DFT results

## SrCu2F8 (I-4, tetragonal)
r²SCAN results
vibrational free energy (50 K): 53 meV/atom
vibrational free energy (100 K): 50 meV/atom
vibrational free energy (200 K): 35 meV/atom
vibrational free energy (298 K): 12 meV/atom
vibrational free energy (600 K): -99 meV/atom
vibrational free energy (1000 K): -301 meV/atom

## AgMgPt2O6 (Cmmm, orthorhombic)
r²SCAN results
vibrational free energy (50 K): 70 meV/atom
vibrational free energy (100 K): 68 meV/atom
vibrational free energy (200 K): 60 meV/atom
vibrational free energy (298 K): 44 meV/atom
vibrational free energy (600 K): -39 meV/atom
vibrational free energy (1000 K): -204 meV/atom

## RbNaO (P4/nmm, tetragonal)
r²SCAN results
vibrational free energy (50 K): 33 meV/atom
vibrational free energy (100 K): 29 meV/atom
vibrational free energy (200 K): 10 meV/atom
vibrational free energy (298 K): -20 meV/atom
vibrational free energy (600 K): -153 meV/atom
vibrational free energy (1000 K): -389 meV/atom

## BiAlIrO6 (P-31c, trigonal)
r²SCAN results
vibrational free energy (50 K): 69 meV/atom
vibrational free energy (100 K): 67 meV/atom
vibrational free energy (200 K): 58 meV/atom
vibrational free energy (298 K): 41 meV/atom
vibrational free energy (600 K): -44 meV/atom
vibrational free energy (1000 K): -213 meV/atom